PBEsol predicts that tetragonal MnCo₃Ga₄ [#123] has a mean spin polarisation of the phonon-limited current of 40 %, a maximum current spin polarization in any direction (electron–phonon scattering only) of 43 %, an absolute value of the average spin polarisation of the phonon-limited current of 40 % and an e-ph-limited resistivity at room temperature, minimised over current direction of 9.61 μΩ cm.